Within PBEsol, rutile TiO2 with 4 P for Ti and 1 Ti vacancy in 12 formula units (lowest arrangement found, stress-free, space group C2, the ideal rutile cell's axes a ≤ b) (remark: the same calculation in PBEsol on the r2SCAN+rVV10 structure missed its lab check; the rutile cell is partly reconstructed) is found to have a high-frequency dielectric constant along a of 4.84, an ε^∞_bb of 5.04 and a high-frequency dielectric constant along c of 4.78. perovskite SrZrO3 with 1 La and 1 Li both substituting for Sr per 8 formula units (lowest arrangement found, stress-free, space group Pm, pseudocubic axes a ≤ b ≤ c) was studied in PBEsol on r2SCAN+rVV10 geometries (remark: this method missed its lab check), where its high-frequency dielectric constant along a equals 4.71, its ε^∞_bb equals 4.67 and its high-frequency dielectric constant along c equals 4.68. Within LDA, perovskite BaZrO3 with 1 In and 1 Ta both substituting for Zr per 8 formula units (lowest arrangement found, stress-free, space group P-1, pseudocubic axes a ≤ b ≤ c) (remark: the same calculation in PBEsol on the r2SCAN+rVV10 structure missed its lab check; its symmetry isn't settled) is found to have a high-frequency dielectric constant along a of 4.89, an ε^∞_bb of 4.88 and a high-frequency dielectric constant along c of 4.94. Within LDA, rutile-structured TiO2 with 2 indium substituted for titanium and 2 interstitially incorporated hydrogen per 8 formula units (lowest arrangement found, stress-free, space group Pm, the ideal rutile cell's axes a ≤ b) (remark: the same calculation in PBEsol on the r2SCAN+rVV10 structure missed its lab check) is found to have a high-frequency dielectric constant along a of 6.12, an ε^∞_bb of 6.41 and a high-frequency dielectric constant along c of 6.66. a (101) superlattice of rutile TiO2 and ZrO2 (1 and 3 cation planes in turn, stress-free, space group Pc, the ideal rutile cell's axes) was studied in LDA (remark: the same calculation in PBEsol on the r2SCAN+rVV10 structure missed its lab check), where its high-frequency dielectric constant along a equals 5.31, its ε^∞_bb equals 5.40 and its high-frequency dielectric constant along c equals 6.05. Within PBEsol, perovskite CaTiO3 with 1 In for Ti and 1 Ta for Ti in 8 formula units (lowest arrangement found, stress-free, space group P1, pseudocubic axes a ≤ b ≤ c) (remark: the same calculation in PBEsol on the r2SCAN+rVV10 structure missed its lab check) is found to have a high-frequency dielectric constant along a of 5.63, an ε^∞_bb of 5.59 and a high-frequency dielectric constant along c of 5.54. rutile-phase TiO2 containing 1 Ga and 1 P in place of Ti atoms per 16 formula units (lowest arrangement found, stress-free, space group P1, the ideal rutile cell's axes a ≤ b) was studied in PBEsol on r2SCAN+rVV10 geometries (remark: this method missed its lab check; the rutile cell can't hold a distortion that may lower it), where its high-frequency dielectric constant along a equals 6.39, its ε^∞_bb equals 6.45 and its high-frequency dielectric constant along c equals 7.69. Within PBEsol on r2SCAN+rVV10 geometries, the perovskite polymorph of NaTaO3 ((111) film at +2% biaxial strain, space group P21/c, pseudocubic axes a ≤ b ≤ c) (remark: this method missed its lab check) is found to have a high-frequency dielectric constant along a of 5.31, an ε^∞_bb of 5.31 and a high-frequency dielectric constant along c of 5.32.